Calculated properties

(110)-oriented MnRhCoSi surface (F4̄3m, no. 216), t_film = 6.1 Å by r²SCAN (remark: doubtful: it includes the strain energy of another functional's geometry) -> γ_surf 2.1 J/m2
La₆SbTe₃S₂ (C2/m, no. 12) by GGA-PBEsol -> D(E) averaged from about 0.4 eV below to about 0.4 eV above EF 0.535 states/eV per atom, Hill shear modulus 32.68 GPa, Hill Young's modulus EH 84.31 GPa, Poisson's ratio (Hill) 0.290, isotropic aggregate VP 4.128 km s⁻¹, aggregate shear-wave velocity VS 2.246 km s⁻¹
Ba₂YbTaO₆ (I4/mmm, no. 139), neutral vacant barium site (Va_Ba), 30-atom supercell, elemental reference states by r²SCAN (remark: doubtful: the cells may be in different spin or electronic states, so their differences needn't come from the stated change) -> E_f 7.4 eV
CdHg₂SeTe₂ (I4̄m2, no. 119), antimony incorporated on the tellurium sublattice (Sb_Te), substitution level 1/10 by r2SCAN+D4 (remark: doubtful) -> M_tot per cell 0.250 μ_B, largest local magnetic moment (spin contribution) 0.037 μ_B
CrPd₈ (I4/mmm, no. 139) by GGA-PBEsol -> D(E) averaged from about 0.4 eV below to about 0.4 eV above EF 1.367 states/eV per atom, degree of spin polarisation around EF 33.55 %, largest local magnetic moment (spin contribution) 2.547 μ_B
(110)-oriented CaInBr₃ surface (Cmcm, no. 63), t_film = 8.0 Å by GGA-PBEsol -> IP 5.8 eV
Lu2S2Te (Immm) by PET-OMat-S (machine-learned potential) -> Hill shear modulus 26.23 GPa, Hill Young's modulus EH 66.85 GPa, Poisson's ratio (Hill) 0.274, isotropic aggregate VP 3.652 km s⁻¹, aggregate shear-wave velocity VS 2.036 km s⁻¹, Debye temperature ΘD from the average sound velocity 221.2 K
CoNiAl₆ (R3m, no. 160) by MACE-MPA-0 (machine-learned potential) -> elastic tensor component C44 36.57 GPa, Poisson's ratio (Hill) 0.335, isotropic aggregate VP 6.364 km s⁻¹, aggregate shear-wave velocity VS 3.172 km s⁻¹, Debye temperature ΘD from the average sound velocity 432.7 K